Calculated properties

## amorphous SiO2 of ordinary density, built by bond switching, reaction Si-O + HCl → Si-Cl + H-O of one molecule with one Si-O bond, at one 1.61 Å bond picked as typical, with the attacked Si bonded to 4 O, and the leaving O to 2 Si at an angle of 146° to the bond
rev-vdW-DF2 on r2SCAN+rVV10 geometries results
remark: the same calculation in r2SCAN+rVV10 missed its lab check on reaction energies; the glass is a bond-switching model; the attacked bond doesn't fully break
overall reaction energy from the free gas molecule and guest-free glass to the product (negative if downhill): 1.22 eV

## CHC(C)OH(ads) → CHC(C)O(ads) + H(ads) on the Ir(100) surface
r2SCAN+rVV10//rev-vdW-DF2 results
remark: not checked against measurements
reaction energy for separately adsorbed reactants and products: -0.13 eV

## SiOCH(CH3)2* dissociation into CH3CH(CH3)O* and Si* on the Si/Ti-terminated Ti5Si3(0001) surface
r2SCAN+rVV10//rev-vdW-DF2 results
remark: not checked against measurements; run without spin, with rev-vdW-DF2's change with spin added; the program warned about an electronic state
reaction energy for separately adsorbed reactants and products: -1.43 eV

## non-crystalline LaAlO3, reaction Al-O + H2S → Al-SH + H-O of one molecule with one Al-O bond, one representative 1.78 Å bond forming angles of 95°, 100° and 135° at O, with 4 O ligands on the attacked Al and 2 Al and 2 La on the leaving O
rev-vdW-DF2 on r2SCAN+rVV10 geometries results
remark: the same calculation in r2SCAN+rVV10 missed its lab check on reaction energies; a learned potential made the glass; other bonds change too; the search is unsure in glasses with a metal; the molecule falls apart with no barrier; includes a lasting rearrangement of the glass
overall reaction energy from the free gas molecule and guest-free glass to the product (negative if downhill): 2.64 eV

## non-crystalline ZrO2, reaction Zr-O + CH3OH → Zr-OCH3 + H-O of one molecule with one Zr-O bond, one typical bond, r = 2.05 Å, θ(Zr–O–Zr) = 99°/125° to it, nearest neighbors of attacked Zr: 6 O, of leaving O: 3 Zr
r2SCAN on r2SCAN+rVV10 geometries results
remark: the same calculation in r2SCAN+rVV10 missed its lab check on reaction energies; a learned potential made the glass; other bonds change too; the search is unsure in glasses with a metal; the molecule splits at another bond first
overall reaction energy from the free gas molecule and guest-free glass to the product (negative if downhill): 2.86 eV

## Ge(100)-2×1 with the dangling bond of every dimer atom saturated by one H, etch step H(g) → H (on the site's neighbour Ge), with the surface's Ge-Ge parted (the first reaction of H• near the Ge-Ge back bond of (*Ge)2GeH2; once the site has reacted with 1 H2), 1.28 nm² surface cell
rev-vdW-DF2//r2SCAN+rVV10 results
remark: not checked against measurements
energy of the product state with respect to the non-interacting reactants: -1.06 eV

## CH3OH* dissociation to CH2OH* and H* on Rh(111) with 1.9 preadsorbed methylcyclopentadienyl groups per nm², surface cell area 1.57 nm²
r2SCAN+rVV10//rev-vdW-DF2 results
remark: not checked against measurements; the slab's lower magnetic state isn't used
reaction energy for separately adsorbed reactants and products: -0.26 eV

## otherwise H-passivated Si(001)-(2 × 1) surface, reaction GeCl3* + H* → GeCl2* + HCl(g) (elimination from an adsorbed fragment; the group's Cl leaves with the other site's H) at the two atoms of one dimer (Si-GeCl3 and Si-H), 2.36 nm² supercell
HSE06-D3(BJ)//r2SCAN+rVV10 with a CCSD(T) cluster correction results
remark: not checked against measurements; the path's product lies well above the lowest
energy of reaction including desorption of the gaseous product: 3.25 eV
reaction energy excluding product desorption: 3.00 eV
energy required to desorb the gaseous product: 0.25 eV

## reaction [CH3][N]1[SiH2]2[N]([CH3])[C]12[CH3]* → cyclo[C(CH3)(NCH3)N(CH3)SiH2]* on Ni/Si-terminated NiSi(010) (axes b < a < c)
r2SCAN+rVV10//rev-vdW-DF2 results
remark: not checked against measurements; a bond is so stretched that an adsorbate may be little more than its pieces
reaction energy for separately adsorbed reactants and products: 0.61 eV

## reaction Al(C2H5)3Cl* + ZrCpCl2* → Zr(C2H5)CpCl2* + Al(C2H5)2Cl* on Al-terminated D023-ZrAl3(110)
optB88-vdW//rev-vdW-DF2 results
remark: this method puts whole depositions too far uphill; a bond is so stretched that an adsorbate may be little more than its pieces
reaction energy for separately adsorbed reactants and products: 0.01 eV

## reaction Ru(CH2C(CH)CH2)(CO)3* → Ru(CO)3* + CH2C(CH)CH2* on Ru(0001) precovered with 12.6 O per nm², surface cell area 1.59 nm²
RPBE//rev-vdW-DF2 results
remark: this method puts whole depositions too far uphill
reaction energy for separately adsorbed reactants and products: -0.96 eV

## reaction CoCl2* + Si* → CoCl* + SiCl* on Co/Si-terminated CoSi2(110)
r2SCAN+rVV10//rev-vdW-DF2 results
remark: this method puts whole depositions too far uphill
reaction energy for separately adsorbed reactants and products: -1.47 eV

## elementary step Mo(NH2)Cl5* + H* → Mo(NH2)Cl4* + HCl* on β-Mo2N(001) with mixed Mo/N termination
rev-vdW-DF2 results
remark: this method puts whole depositions too far uphill
reaction energy for separately adsorbed reactants and products: -1.08 eV

## reaction Al(hfac)(CH3)* → Al(CH3)* + hfac* on Al/Cu-terminated θ-CuAl2(101), hfac: hexafluoroacetylacetonate
RPBE//rev-vdW-DF2 results
remark: this method puts whole depositions too far uphill; the surface itself rearranges
reaction energy for separately adsorbed reactants and products: 1.16 eV

## bare GaP(110), etch step (*F)(*PH)GaF2 → the surface without it + GaF3(g) (GaF3 leaving; once the site has reacted with 3 HF), 1.25 nm² cell
RPBE//r2SCAN+rVV10 results
remark: not checked against measurements; it's only for a move to another site
ΔE_r for forming the adsorbed products, before they desorb: 0.04 eV

## H2O2* → 2 OH* on CO-precovered Mo(110) (12.5 CO/nm²), surface cell area 1.12 nm²
r2SCAN+rVV10//rev-vdW-DF2 results
remark: not checked against measurements
reaction energy for separately adsorbed reactants and products: -5.40 eV

## bond cleavage in SiF2N(CH3)2* to yield N(CH3)2* and SiF2* on the Si-terminated HfSi(210) slab (bulk cell with b < c < a)
r2SCAN+rVV10//rev-vdW-DF2 results
remark: not checked against measurements
reaction energy for separately adsorbed reactants and products: 0.75 eV

## (2×1) Si0.5Ge0.5(100) with one chlorine atom chemisorbed on each atom of the surface dimers, etch step (*Ge)(*Si)GeCl2 + H(g) → (*Si)GeHCl2 + *Ge• (H• breaking the Ge-Ge back bond; once the site has reacted with 1 Cl2), at a site with one Ge that starts bonded to Cl at 2.18, Cl at 2.27, Si at 2.44 and Ge at 2.52 Å, whose 2.52 Å bond breaks, 1.22 nm² cell
rev-vdW-DF2//r2SCAN+rVV10 results
remark: not checked against measurements; includes the strain of a crowded layer; one random arrangement of the alloy; other bonds change too
energy of the product state with respect to the non-interacting reactants: -1.77 eV

## MoO2I* → MoO2* + I* on the Mo/Si-terminated (110) surface of tetragonal MoSi2
optB88-vdW//rev-vdW-DF2 results
remark: this method puts whole depositions too far uphill
reaction energy for separately adsorbed reactants and products: 0.15 eV

## decomposition of surface-bound SiCl2OH to surface-bound SiCl2 and OH on silicon-terminated Mo5Si3(110)
optB88-vdW//rev-vdW-DF2 results
remark: not checked against measurements
reaction energy for separately adsorbed reactants and products: 0.04 eV

## non-crystalline Na2Si2O5, reaction Na-O + NH3 → Na-NH2 + H-O of one molecule with one Na-O bond, typical-bond average, N = 3
PBE0-D3(BJ) on r2SCAN+rVV10 geometries results
remark: the same calculation in r2SCAN+rVV10 missed its lab check on reaction energies; a learned potential made the glass; the search is unsure in glasses with a metal; many such bonds gave no path; at some sites the attacked bond doesn't fully break; at some sites it includes a lasting rearrangement of the glass
overall reaction energy from the free gas molecule and guest-free glass to the product (negative if downhill): 1.48 eV

## splitting of surface-bound NH3 into surface-bound NH2 and one hydrogen adatom on the silicon/titanium-terminated (131) face of C54 TiSi2 (a-axis shortest, c-axis longest)
optB88-vdW//rev-vdW-DF2 results
remark: not checked against measurements
reaction energy for separately adsorbed reactants and products: 0.09 eV

## reaction Al(N(CH3)2)2(acac)* → Al(N(CH3)2)2* + acac* on Al-terminated NiAl(100), acac: acetylacetonate
optB88-vdW//rev-vdW-DF2 results
remark: this method puts whole depositions too far uphill
reaction energy for separately adsorbed reactants and products: -0.12 eV

## non-crystalline Zn2SiO4, reaction Zn-O + HCl → Zn-Cl + H-O of one molecule with one Zn-O bond, minimum over the sampled bonds of this type
r2SCAN on r2SCAN+rVV10 geometries results
remark: the same calculation in r2SCAN+rVV10 missed its lab check on reaction energies; a learned potential made the glass; the search is unsure in glasses with a metal; the attacked bond doesn't fully break
overall reaction energy from the free gas molecule and guest-free glass to the product (negative if downhill): -1.83 eV

## reaction SiH3CH3* → CH3* + SiH3* on Si-terminated IrSi(011) (axes b < a < c) precovered with 5.1 F per nm², surface cell area 1.57 nm²
RPBE//rev-vdW-DF2 results
remark: not checked against measurements; it may split as it lands
reaction energy for separately adsorbed reactants and products: -0.25 eV

## reaction Ru(Me-amd)(CO)* → Ru(CO)* + Me-amd* on Al/Ru-terminated RuAl(110), Me-amd: N,N'-dimethylacetamidinate
rev-vdW-DF2 results
remark: this method puts whole depositions too far uphill
reaction energy for separately adsorbed reactants and products: 0.53 eV

## the reaction SiH3Cl* → SiH3* + Cl* on Co/Si-terminated CoSi(100) precovered with 8.5 Cl per nm², 1.17 nm² cell
r2SCAN+rVV10//rev-vdW-DF2 results
remark: not checked against measurements; the surface itself rearranges; an adsorbed state may be short-lived; the layer rearranges into a higher form than its reference, and a lower one may exist; the slab's lower magnetic state isn't used
reaction energy for separately adsorbed reactants and products: 1.29 eV

## the reaction AlH3I* + Cu* → AlH2I* + CuH* on Al/Cu-terminated η2-CuAl(001) (axes b < c < a)
r2SCAN+rVV10//rev-vdW-DF2 results
remark: this method puts whole depositions too far uphill
reaction energy for separately adsorbed reactants and products: -0.40 eV

## reaction Ni(EtCp)* → Ni* + (EtCp)* on Al-terminated Ni2Al3(10-11)
RPBE//rev-vdW-DF2 results
remark: this method puts whole depositions too far uphill
reaction energy for separately adsorbed reactants and products: 0.89 eV